Computed values

| Formula | Space group | System | Method | Result |
|---|---|---|---|---|
| ordered Ge₀.₂₅Si₀.₇₅O₂ | C2/m, #12 | under biaxial strain of -1.6% in the (001) plane | PBEsol | maximum first-shell O–neighbour separation r_max 1.901 Å; out-of-plane strain normal to (001) 1.592 % |
| β-Cu2P2O7 | C2/m | at 6 GPa | PBEsol | maximum first-shell O–neighbour separation r_max 1.568 Å; dilatation ΔV/V -6.081 % |
| CdZnO2 | Cm | +0.5% uniaxial strain along [010] | PBE | maximum first-shell O–neighbour separation r_max 2.225 Å; mean transverse strain ε_trans -0.182 % |
| Si₂CO₆ | C2, #5 | at a pressure of 2.5 GPa | PBEsol | maximum first-shell O–neighbour separation r_max 1.613 Å; dilatation ΔV/V -2.930 % |
| Pb₃HfTi₂O₉ | Cmmm, #65 | at a pressure of 3 GPa | r2SCAN | maximum first-shell O–neighbour separation r_max 2.071 Å; dilatation ΔV/V -1.645 % |
| scotlandite (PbSO₃) | - | under biaxial strain of +0.75% in the (010) plane | PBEsol | maximum first-shell O–neighbour separation r_max 1.547 Å; out-of-plane strain normal to (010) -0.544 % |
| BaCaTi2O6 | Imm2 | -1% biaxial strain in the (100) plane | PBEsol | maximum first-shell O–neighbour separation r_max 1.959 Å; out-of-plane strain normal to (100) -0.173 % |
| ordered BaZr₀.₅Ti₀.₅O₃ | Amm2, #38 | under biaxial strain of +2% in the (001) plane | PBEsol | maximum first-shell O–neighbour separation r_max 2.153 Å; out-of-plane strain normal to (001) -1.260 % |
| Ga₃AsP₂O₁₂ | C2, #5 | under biaxial strain of +1.6% in the (100) plane | r2SCAN | maximum first-shell O–neighbour separation r_max 1.837 Å; out-of-plane strain normal to (100) -1.198 % |
| CoMnV2O7 | C2 | -3% uniaxial strain along [010] | PBEsol | maximum first-shell O–neighbour separation r_max 2.278 Å; mean transverse strain ε_trans 0.919 % |
| TaNb2VO10 | Amm2 | +2% biaxial strain in the (100) plane | PBEsol | maximum first-shell O–neighbour separation r_max 2.000 Å; out-of-plane strain normal to (100) -0.125 % |
| TiVO₄ | Cmmm, #65 | under biaxial strain of +0.75% in the (100) plane | PBE | maximum first-shell O–neighbour separation r_max 2.040 Å; out-of-plane strain normal to (100) -0.268 % |
| W₂MoO₉ | Cmmm, #65 | under biaxial strain of -1.5% in the (010) plane | PBEsol | maximum first-shell O–neighbour separation r_max 1.908 Å; out-of-plane strain normal to (010) 0.490 % |
| TlBiMo₂O₆ | Pmm2, #25 | - | r2SCAN+rVV10 | maximum first-shell O–neighbour separation r_max 2.220 Å |
| ordered Sn₀.₅Si₀.₅O₂ | C222₁, #20 | under biaxial strain of -1% in the (001) plane | PBEsol | maximum first-shell O–neighbour separation r_max 1.646 Å |
| Cd₄SbB₃O₁₀ | Cm, #8 | under biaxial strain of -2% in the (010) plane | PBE | maximum first-shell O–neighbour separation r_max 1.999 Å; out-of-plane strain normal to (010) 1.590 % |